Crystal; Space group; Functional; States at the Fermi level [per eV per atom]
Nb2Mn3Ru; C2/m; r2SCAN meta-GGA; 1.04
YRh4Ge2; Pnma; r2SCAN meta-GGA; 0.37